First-principles data

Formula; Space group; System; Theory; Remark; Result
K5RbS6; Amm2; biaxial ε∥ = -1.5%, (100) plane; r²SCAN+D4; -; "energy relative to the unstrained cell 1.671 meV/atom; mean in-plane stress, positive in tension -0.577 GPa"
Li2IrO3; C2/m; uniaxially strained by +3% along [001], zero transverse strain; SevenNet-0 (machine-learned potential); -; "energy relative to the unstrained cell 2.030 meV/atom; uniaxial stress, positive in tension 1.610 GPa"
ordered Sn0.25Si0.75O2; Immm; biaxial ε∥ = -2%, (001) plane; SevenNet-l3i5 (machine-learned potential); -; "energy relative to the unstrained cell 17.53 meV/atom; mean in-plane stress, positive in tension -16.03 GPa"
Pb2SSe; -; sheet, -1% uniaxial strain in its plane, at right angles to a shortest lattice vector; PBEsol; doubtful; "energy relative to the unstrained cell 0.548 meV/atom; uniaxial stress, positive in tension -0.383 N/m"